Calculations on the gas-phase ligand exchange Ru(CH3)Cp(CO)2 + AlH3 → RuHCp(CO)2 + AlH2(CH3) with ωB97M-V//ωB97X-D3(BJ) (remark: not checked against measurements) yield a singlet TS enthalpy relative to isolated reactants (T = 298 K) of 78.7 kJ mol⁻¹.
Calculations on the gas-phase reaction Ir(hfac)(cod) + H2 → IrH(cod) + Hhfac (cod: 1,5-cyclooctadiene, hfac: hexafluoroacetylacetonato) with PBE0-D3(BJ) (remark: not checked against measurements; the saddle lies below the separated products; oxidative addition wasn't searched) yield a H_TS − ΣH(separated reactants) at 298 K, one step of 85.6 kJ mol⁻¹ and an entropy change from separated reactants to the transition state of one step (298 K, 1 bar) of -107 J/(mol K).
With PBE0-D3(BJ)//ωB97X-D3(BJ), we obtain for the gas-phase formation of In(SiH3)F2 and HF from InF3 and SiH4 by silylation (remark: not checked against measurements) a singlet TS enthalpy relative to isolated reactants (T = 298 K) of 66.0 kJ mol⁻¹.
With CCSD(T)//PBE0-D3(BJ), we obtain for the gas-phase reaction Be(OiPr)2 → Be(OH)(OiPr) + propene (remark: not checked against measurements) an enthalpy of activation, ΔH‡, at T = 298 K for one step of 269.1 kJ mol⁻¹.